Calculated properties

HSE06 on r2SCAN geometries predicts that an In atom (bonded to 6 O; 3.89 Å from the defect) at interstitial H (charge -1; as a hydroxyl; nearest metals In at 2.6 Å, In at 2.7 Å, In at 2.7 Å, In at 3.0 Å and In at 3.1 Å) in amorphous ternary oxide containing indium and zinc in a mole ratio of 5 to 1 (remark: such values missed their lab check, which had only other elements; a learned potential made the glass; it may ionize in a larger cell; metals trap two of the electrons, and in HSE06 such forms are almost never as stable as charge +1; includes a lasting rearrangement of the glass) has a quadrupole coupling constant C_Q of ¹¹⁵In of 149 MHz.
r2SCAN with semicore states predicts that an In atom (bonded to 7 O at 2.12 to 2.52 Å) in amorphous In-Ga oxide (In:Ga = 2:1) (defect-free, quenched sample 4) (remark: such values missed their lab check, which had only other elements; a learned potential made the glass) has a quadrupole coupling constant C_Q of ¹¹⁵In of 306 MHz.